Crystal	Symmetry	System	Functional	Remark	Result
Si₂N₂O	Cmc2₁, No. 36	chromium replacing silicon (CrSi), charge +1, spin 1/2, about C1 symmetry, nucleus: Si with 1 O at 1.61 Å and 3 N at 1.71 to 1.75 Å, 3.12 Å from the atom with the most spin	PBEsol on HSE06 geometries	-	atomic spin population (Voronoi partitioning) 0.009 electrons
Sb_2O≡Ga• centre near the interface of Al₂O₃ on Ga-terminated GaSb(001)	-	0.2 Å into the GaSb from interface 1, the upper cation-terminated (001) face of GaSb against Al2O3, total charge +1, reaction: Ga-H + H on an anion → bare Ga + H2	DFT (r2SCAN)	one path at one site in one model; the reactants have a lower arrangement; not checked against measurements	energy of the initial configuration referenced to the lone neutral dangling bond, a free H₂ molecule and a hole at the GaSb VBM 0.07 eV
a-HfO₂ carrying 6.7 OH nm⁻², 6.7 nm⁻² of which were then replaced by F	-	recoil ejection of HfF from the surface, E_kick = 25.7 eV away from the surface along its normal, on HfF as a whole incl. bridging ligands, single run, 4 Hf-O, 2 Hf-F and 1 F-Hf anchoring bonds, Hf 3.49 Å below the topmost atom, 1.19 nm² cell, 0 K, fragment tracked as kicked atoms with attached ligands, dissociated ones removed	r2SCAN molecular dynamics	a learned potential made the glass	out-of-plane kinetic energy of the departing fragment at 98.5 fs 6.21 eV; out-of-plane kinetic energy of the departing fragment at 118.93 fs 5.99 eV; out-of-plane kinetic energy of the departing fragment at 139.96 fs 5.65 eV; out-of-plane kinetic energy of the departing fragment at 161.51 fs 5.37 eV; out-of-plane kinetic energy of the departing fragment at 185.34 fs 4.55 eV; out-of-plane kinetic energy of the departing fragment at 208.08 fs 3.57 eV
molybdenite (MoS₂)	P6₃/mmc, No. 194	carbon-chlorine pair (CS–ClS), 2H polytype, at the measured lattice, charge 0, C3v symmetry, local vibrational mode: the highest of 2, 2-fold degenerate	DFT (PBEsol)	-	harmonic vibrational wavenumber 614 cm^-1
B1 MgO	-	lithium-lithium pair (LiMg–LiMg), charge 0, spin 1, about D2h symmetry, nucleus: O with 4 Mg at 2.09 to 2.12 Å and 2 Li at 2.38 to 2.39 Å, with the most spin, mean of 2 alike	hybrid DFT (HSE06)	HSE06, which gave the structure, may spread the hole too far	net p-electron spin within the atom's projector augmented-wave sphere 0.591 electrons
wurtzite GaN	P63mc	Li on Ga's site next to Si on Ga's site, charge +1, spin 1, about C1 symmetry, nucleus: Ga with 4 N at 1.93 to 1.95 Å, 1.95 Å from the atom with the most spin	DD-PBE0 on HSE06 geometries	-	CQ(⁶⁹Ga) 12.9 MHz; atomic spin population (Voronoi partitioning) -0.004 electrons
reaction SiH3CH3* → SiH2CH3* + H* on Si-terminated CoSi2(111) precovered with 2.7 Me-amd per nm²	-	1.49 nm² cell, Me-amd: N,N'-dimethylacetamidinate	RPBE//rev-vdW-DF2	not checked against measurements; the layer rearranges into a lower form than its reference; an adsorbed state may be short-lived; the layer has a lower arrangement that the search missed	energy change of the surface reaction, each species adsorbed on its own -0.33 eV
m-ZrO₂	-	germanium-hafnium pair (GeZr–HfZr), charge -2, atom: Ge with 3 O at 1.94 to 2.03 Å, part of the defect	DFT (r2SCAN)	-	Ge Bader charge q (ground state) 1.42 e
wurtzite AlN	-	aluminum interstitial (Alᵢ), charge +3, Cs symmetry, local vibrational mode: the 2nd highest of 2, mostly of atoms other than the defect's Al, in a phonon gap	DFT (r2SCAN)	its lab check passed, but had no case like this	harmonic vibrational wavenumber 604 cm^-1
decomposition of adsorbed SiHCl₃ to adsorbed SiCl₃ and adsorbed H on silicon-terminated Mo₃Si(110) with 8.9 preadsorbed silicon atoms per square nanometer	-	1.35 nm² surface supercell	rev-vdW-DF2	-	stretched Si-H bond length in the TS geometry (bond breaking) 1.60 angstrom; abs(ν_imag) at the TS, rigid slab 85 cm^-1; q_Bader(ads) at the TS -0.19 e; zero-point energy correction to the forward activation energy -0.05 eV
reactant complex of the gas-phase reaction Ru(acac)2(CO) + C6H5OH → RuH(OC6H5)(acac)2(CO)	-	singlet; second reactant: a molecular model of a phenolic hydroxyl; surface modeled: an oxidised carbon mask, or a resist; acac: acetylacetonate	ωB97X-D3(BJ)	-	scissile H–O bond distance 0.97 angstrom; MBO(H–O) for the bond broken during the reaction 0.92; d(Ru–H) for the bond formed by the reaction 2.56 angstrom; Ru–H Mayer BO (bond made in the reaction) 0.02; d(Ru–O) for the bond formed by the reaction 2.27 angstrom; Ru–O Mayer BO (bond made in the reaction) 0.22
O-vacancy defect near the interface of an amorphous La₂O₃ film on amorphous HfO₂	-	1.2 Å from interface 2 in a-HfO₂, coordinated by 3 Hf and 1 La	hybrid DFT (HSE06)	one site in one model; a metastable level; the glass itself may hold the carrier; a lower structure may be missing; this method missed its lab check; includes rebonding	vertical trap level ET − EV(a-La₂O₃) for charge +1 → +2 2.53 eV; relaxation energy after the vertical transition from charge +1 to +2 1.58 eV; mass-weighted distortion ΔQ (+2/+1) 11.6 amu^½ Å
amorphous InGaZnO4 (cooled at 270 K/ps)	-	In atom (neighbours O at 2.06, 2.06 and 2.11 Å; H at 2.32 Å; nearest metal Ga at 2.72 Å; 2.11 Å from the defect) with the most spin in its sphere at an O vacancy holding one H (charge 0; as H on metal; the missing O was bonded to 2 In and 1 Ga; nearest metals In at 2.0 Å, In at 2.1 Å, Ga at 2.2 Å, Ga at 3.4 Å and In at 3.5 Å)	HSE06 on r2SCAN geometries	not checked against measurements; a learned potential made the glass; the structure isn't a minimum in HSE06; this method's Ga and In couplings were 30 to 70% too small in two measured radicals; the isotropic part lacks core polarization; this form is never the stable one in HSE06	¹¹⁵In hyperfine tensor average (Axx + Ayy + Azz)/3 3045 MHz; smallest-magnitude principal value of the ¹¹⁵In hyperfine tensor 2950 MHz; ¹¹⁵In hyperfine interaction along the principal axis of second-strongest coupling 2956 MHz; ¹¹⁵In hyperfine coupling tensor principal component (largest in magnitude) 3228 MHz
cubic BAs	F4̄3m, No. 216	manganese interstitial migration, path: the lowest for long-range travel, charge 0	DFT (r2SCAN)	not checked against measurements	activation barrier for hopping 1.83 eV; migration volume (positive if pressure raises the barrier) 5.6 Å3; dE_m/dε for in-plane biaxial strain, (001) plane (ε > 0 in tension, min. over orientations) -99 meV/%; highest slope of migration energy vs. tensile biaxial strain in the (001) plane among hop orientations -46 meV/%; minimum strain derivative of the migration barrier over orientations, uniaxial stress along [110] (tensile strain positive) -109 meV/%; max. dE_m/dε over orientations (uniaxial stress ∥ [110], tensile ε > 0) 30 meV/%
Ni₃Si	Pm3̄m, No. 221	ruthenium replacing silicon (RuSi), rich limits from the elemental reference phases or the onset of spontaneous vacancy formation, neglecting secondary compound phases	RPBE on r2SCAN geometries	not checked against measurements	dissolution energy of Ru from bulk Ru (Ni-rich) 1.28 eV; dissolution energy of Ru from bulk Ru (Si-rich) 2.99 eV
amorphous In-Ga oxide (In:Ga = 1:2)	-	In atom (bonded to 5 O at 2.08 to 2.24 Å), defect-free, quenched sample 5	DFT (r2SCAN)	such values missed their lab check, which had only other elements; a learned potential made the glass	C_Q(¹¹⁵In) -143 MHz; EFG asymmetry parameter η 0.65
4H-SiC	P63mc	Si on C's site next to Si on C's site, 4H polytype, charge 0, Cs symmetry, local vibrational mode: the highest of 5, in a phonon gap	PBEsol at r2SCAN's lattice	its lab check passed, but had no case like this	harmonic vibrational wavenumber 669 cm^-1
amorphous indium gallium oxide with an atomic In:Ga ratio of 1:1	-	O atom (bonded to 4 In; to 3 In without the defect; 3.91 Å from the defect) at an O vacancy (charge +2; the missing O was bonded to 4 In; nearest metals In at 2.1 Å, In at 2.2 Å, In at 2.2 Å, In at 2.2 Å and Ga at 3.4 Å)	HSE06 on r2SCAN geometries	such values missed their lab check; a learned potential made the glass	electric quadrupole coupling constant C_Q of the O-17 nucleus 2.52 MHz
rutile (TiO₂)	-	mercury replacing titanium (HgTi), charge -1, spin 1/2, about Ci symmetry, nucleus: O with 2 Ti at 1.83 to 1.86 Å and 1 Hg at 2.31 Å, 2.31 Å from the atom with the most spin, mean of 2 alike	hybrid DFT (HSE06)	this charge is never the stable one	¹⁷O A-tensor eigenvalue of smallest magnitude 4.40 MHz; ¹⁷O principal hyperfine coupling constant (middle by magnitude) 4.57 MHz; ¹⁷O HFC principal value Aii (greatest in magnitude) -8.80 MHz; core-polarization contribution to the ¹⁷O isotropic hyperfine coupling constant 3.78 MHz
In-Ga-Zn oxide (amorphous, 1:4:1 metal atomic ratio)	-	O atom (bonded to 2 Ga and 1 Zn; 3.98 Å from the defect) at an O vacancy holding two H (charge 0; as two H on metals; the missing O was bonded to 1 In, 1 Ga and 1 Zn; nearest metals Ga at 1.7 Å, Zn at 2.1 Å, In at 2.3 Å, Ga at 3.3 Å and Ga at 3.7 Å)	DFT (r2SCAN)	not checked against measurements; a learned potential made the glass; with the core hole its sign may differ	O 1s XPS binding energy shift (initial-state approximation) referenced to the mean of all O sites in the defect-free film -0.76 eV; O 1s BE shift (initial state only, same atom, defective minus pristine) -0.10 eV
amorphous gallium zinc oxide with an atomic Ga:Zn ratio of 5:1	-	hydroxyl's H at interstitial H (charge +1)	LAK on r2SCAN geometries	such values missed their lab check, which had only other elements; a learned potential made the glass; some sites include a lasting rearrangement of the glass	mean magnitude of the ²H quadrupolar coupling constant C_Q over the 4 sites whose O is bonded to 1 Ga and 1 Zn 0.227 MHz
bare NiSi(010), in the setting Pnma, whose b is the shortest axis	-	O atom (bonded to C; O-C 1.14 Å) of intact adsorbed Ni(CO)4, coverage 0.89 per nm²	RPBE ΔSCF on r2SCAN+rVV10 geometries	its lab check passed, but had no case like this; the thin slab distorts; the surface is metastable, as it has a lower form; partly dissociated, with a bond stretched by over 18%; at best metastable, as a reacted form is lower; a charge-transfer final state, so the main line may lie higher	O 1s binding energy (referenced to the Fermi level, calibrated to one measured line) 533.13 eV
heavily In-doped α-Ga₂O₃ (R-3c), [In] = 6.5×10²⁰ cm⁻³ (1.56% of Ga sites)	-	without spin-orbit coupling, periodic arrangement of neutral dopant atoms, undoped bulk r2SCAN cell dimensions	LAK on r2SCAN geometries	not checked against measurements	no. of free carriers per dopant (host conduction or valence band) 0.00
single zirconium atom on the (100) face of nickel	-	-	transition-state theory on RPBE	the same calculation in r2SCAN+rVV10 missed its lab check on barriers; the adatom is metastable, as it's lower once it enters or rearranges the surface; the prefactor is assumed, and may be tenfold off	site-exchange rate per path with a top-layer atom, 25 °C 6.6e-05 s⁻¹; site-exchange rate per path with a top-layer atom, 100 °C 0.14 s⁻¹; site-exchange rate per path with a top-layer atom, 250 °C 820 s⁻¹; site-exchange rate per path with a top-layer atom, 400 °C 100000 s⁻¹